Computed values

[r²SCAN] Ti2Ni3Zn (P-3m1, #164) (remark: the magnetic order is undecided): largest local moment = 0.17 μ_B, volume magnetization μ_0M = 0.00 T, abs(P(E_F)) = 0.00 %, energetic preference for ferromagnetism over the lowest-lying alternative ordering = 0.0 meV per magnetic atom
[HSE06 (on a learned potential's structures, which DFT didn't relax again where its forces were small, with any size correction from that potential's own relaxations, and in HSE06's lattice)] In3GaO6 (Ia-3), ion: Cu, by: interstitial, directions: 1: copper interstitial migration energy along the most favorable pathway (HSE06) = 0.801 eV
[r2SCAN+U] ErMn2O5 (Pbam), element: O, face: (1 0 0): E_f(V_O) at the surface = 2.35 eV
[HSE] Rb3SrNb4(PO4)8 (Cm, #8): formation energy from the elements = -2.56 eV/atom
[r²SCAN] Ba3Nd4O9 (Cc, #9), (2 0 -3) slab: γ_surf = 0.86 J m⁻²
[HSE] InGaSnO5 (Pnma): V/N = 12.9 Å3/atom
[r2SCAN+rVV10] Bi2Ti4O11 (C2/m): equilibrium crystal shape (ECS) elongation = 1.17, Wulff shape flatness = 1.18, area fraction of the dominant facet family in the Wulff shape = 40 %, area-weighted mean surface energy from the Wulff construction = 0.98 J m⁻², formation energy at a particle size of 5 nm = -2.710 eV/atom, sphericity of the Wulff shape = 0.89
[r2SCAN+rVV10] La3RhSb (Pnma, #62): net spin moment = 0.00 Bohr magnetons per atom
[r2SCAN+rVV10] Li2SrI4 (C2/m, #12): V/N = 38.0 Å3/atom
[r2SCAN+rVV10] Cs2CdTe2 (Ibam, #72), (0 1 0) slab: γ_surf = 0.17 J m⁻²
[r²SCAN] Gd8Lu7RhO24 (P-1, #2) (remark: the magnetic order is undecided): net spin moment = 0.00 Bohr magnetons per atom
[r²SCAN] ScHfN (P3m1, #156): volumetric mass density = 8.36 g/cm^3, cohesive energy per atom = 6.42 eV/atom, density of states at the Fermi level = 0.464 per eV per atom